Calculated properties

With LDA (VWN), we obtain for the (111) surface of UAl$_3$ (#221) (9.7 Å thin film) (remark: not the ground state; doubtful: it includes the strain energy of another functional's geometry) a surface energy of 1.73 J/m2.

With N12, we obtain for the (100) surface of BaCaTe$_4$ (#125) (6.9 Å thin film) (remark: doubtful: it includes the strain energy of another functional's geometry) a surface energy of 0.33 J/m2.

With HISS, we obtain for the (100) surface of RbLiZnO2 (C2/m) (14.3 Å film) (remark: doubtful: it includes the strain energy of another functional's geometry) a surface energy of 0.58 J/m2.

Calculations on the (001) surface of SrPdSi (P213) (6.5 Å film) with PBEsol yield a surface energy of 1.15 J/m2.

With HSE12, we obtain for the (100) surface of SrIn2I4 (C2/m) (12.2 Å film) (remark: doubtful: it includes the strain energy of another functional's geometry) a surface energy of 0.03 J/m2.

With HSE12s+SOC, we obtain for the (110) surface of Li$_2$MgIn (#225) (14.1 Å thin film) (remark: doubtful: it includes the strain energy of another functional's geometry) a surface energy of 0.71 J/m2.

With PBEsol, we obtain for the (100) surface of SmTiGe (#139) (4.0 Å thin film) a surface energy of 1.33 J/m2.

With PBEsol, we obtain for the (11$\bar{2}$0) surface of Al$_2$B$_3$P$_4$As (#160) (3.5 Å thin film) a surface energy of 0.70 J/m2.

Calculations on the (110) surface of Ti2WAl (Fm-3m) (4.5 Å film) with EAM (force field) yield a surface energy of 1.44 J/m2.

Calculations on the (11$\bar{2}$0) surface of Ga$_3$AlPSb$_3$ (#156) (4.2 Å thin film) with r²SCAN yield a surface energy of 0.44 J/m2.

Calculations on the (101) surface of RhAuIn4 (P4/mmm) (3.7 Å film) with HSEsol (remark: doubtful: it includes the strain energy of another functional's geometry) yield a surface energy of 0.83 J/m2.

With r²SCAN, we obtain for the (11$\bar{2}$0) surface of Sr$_2$IrZn (#160) (10.8 Å thin film) a surface energy of 0.75 J/m2.

Calculations on the (100) surface of PdNiP (#129) (7.1 Å thin film) with MACE-MPA-0 (machine-learned potential) yield a surface energy of 0.96 J/m2.

Calculations on the (010) surface of TiAl$_5$ (#12) (8.5 Å thin film) with MACE-MPA-0 (machine-learned potential) yield a surface energy of 0.99 J/m2.

Calculations on the (010) surface of ScInGa$_2$N$_4$ (#12) (6.3 Å thin film) with r²SCAN yield a surface energy of 1.79 J/m2.

Calculations on the (10$\bar{1}$0) surface of Sc$_4$CoPd$_2$Zn (#166) (6.6 Å thin film) with PET-OMat-S (machine-learned potential) yield a surface energy of 1.30 J/m2.

With HSE06, we obtain for the (10$\bar{1}$0) surface of YbPdPb (#189) (20.3 Å thin film) (remark: doubtful: it includes the strain energy of another functional's geometry) a surface energy of 0.86 J/m2.

With HISS+SOC, we obtain for the (100) surface of HfRuPtSi2 (I-4m2) (3.9 Å film) (remark: doubtful: it includes the strain energy of another functional's geometry) a surface energy of 2.07 J/m2.

With rev-vdW-DF2, we obtain for the (110) surface of MgSc$_3$Ir$_2$ (#123) (8.8 Å thin film) (remark: doubtful: it includes the strain energy of another functional's geometry) a surface energy of 1.51 J/m2.

Calculations on the (100) surface of Mg$_2$IrSi$_2$ (#127) (15.5 Å thin film) with HSE12s+SOC (remark: doubtful: it includes the strain energy of another functional's geometry) yield a surface energy of 1.82 J/m2.

With PBEsol, we obtain for the (110) surface of NbMnCoGa (F-43m) (10.4 Å film) a surface energy of 2.32 J/m2.

Calculations on the (10-10) surface of RuIr (P-3m1) (7.0 Å film) with PET-OMat-S (machine-learned potential) yield a surface energy of 2.67 J/m2.

Calculations on the (010) surface of VMo$_4$ (#12) (4.4 Å thin film) with r²SCAN+SOC (remark: doubtful: it includes the strain energy of another functional's geometry) yield a surface energy of 2.99 J/m2.

With PBEsol, we obtain for the (100) surface of BeZnSn$_2$As$_4$ (#82) (11.4 Å thin film) a surface energy of 0.81 J/m2.